First-principles data

## tetragonal CoRh₄Zr₅ (P4/mmm, #123)
r²SCAN+SOC results
electronic density of states near the Fermi level (within about 0.2 eV): 0.998 states/eV per atom

## CsKMgPb (Ama2)
PBEsol results
electronic density of states near the Fermi level (within about 0.2 eV): 0.433 states/eV per atom

## ε1-Cu3Ge (Pmmn), +2% biaxial strain in the (001) plane
PBEsol results
electronic density of states near the Fermi level (within about 0.2 eV): 0.262 states/eV per atom
ΔE vs. the undeformed cell: 5.013 meV per atom
average in-plane stress (tensile positive): 3.413 GPa

## orthorhombic IrCoNb₂ (Pmn2₁, #31), (010) biaxial strain, ε = -4.5%
r2SCAN results
electronic density of states near the Fermi level (within about 0.2 eV): 0.631 states/eV per atom
ΔE vs. the undeformed cell: 5.948 meV per atom
average in-plane stress (tensile positive): -3.437 GPa

## monoclinic Pd₃Co₂ (C2/m, #12)
AM05 results
electronic density of states near the Fermi level (within about 0.2 eV): 1.076 states/eV per atom
spin polarisation in the vicinity of the Fermi level: -77.93 %
largest atomic spin magnetic moment: 1.944 μ_B

## monoclinic Sn₂InAu₆ (C2/m, #12)
AM05 results
electronic density of states near the Fermi level (within about 0.2 eV): 0.347 states/eV per atom

## monoclinic Sn₂VSe₆ (C2/m, #12), uniaxial strain ∥ [010]: +2%
r²SCAN+D3(BJ) results
electronic density of states near the Fermi level (within about 0.2 eV): 0.312 states/eV per atom
spin polarisation in the vicinity of the Fermi level: 71.43 %
largest atomic spin magnetic moment: 1.456 μ_B
ΔE vs. the undeformed cell: 2.384 meV per atom
stress along the uniaxial loading direction (positive for tension): 1.647 GPa

## tetragonal Fe₃MnTe₄ (P4̄2m, #111)
PBEsol results
electronic density of states near the Fermi level (within about 0.2 eV): 1.188 states/eV per atom
spin polarisation in the vicinity of the Fermi level: 35.11 %
largest atomic spin magnetic moment: 3.001 μ_B